Simulation summary

When the Ti2Rh(110) surface [I4/mmm, No. 139] (4.3 Å thick film) is calculated with DFT (PBEsol), the density of states N(E) averaged over approximately E_F ± 0.2 eV is 1.603 states/eV per atom. We ran DFT (PBEsol) on the MgY2Sc(110) surface [P4mm, No. 99] (14.9 Å thick film) and found that its density of states N(E) averaged over approximately E_F ± 0.2 eV is 1.574 states/eV per atom. When the TaRh2Zn(100) surface [I4/mmm, No. 139] (8.1 Å thick film) is calculated with BLYP, the density of states N(E) averaged over approximately E_F ± 0.2 eV is 0.794 states/eV per atom. We ran HSE12s on the Ti2AgAl3(11-20) surface [P3m1, No. 156] (7.3 Å thick film) and found that its density of states N(E) averaged over approximately E_F ± 0.2 eV is 0.525 states/eV per atom. We ran HISS on La2Ni2Ag [P4/mbm, No. 127] and found that its density of states N(E) averaged over approximately E_F ± 0.2 eV is 0.525 states/eV per atom. When AuSb [Fm-3m, No. 225] is calculated with DFT (PBEsol), the density of states N(E) averaged over approximately E_F ± 0.2 eV is 0.470 states/eV per atom and the average v_F is 12.87 10⁵ m/s. When a (10-10)-oriented film of Mo2Zn (~12 Å thick ({211} of the parent cubic lattice)) is calculated with DFT (PBEsol), the density of states N(E) averaged over approximately E_F ± 0.2 eV is 0.750 states/eV per atom. When the TaNb2Ru5(100) surface [Pbam, No. 55] (8.1 Å thick film) is calculated with r²SCAN+SOC, the density of states N(E) averaged over approximately E_F ± 0.2 eV is 0.756 states/eV per atom.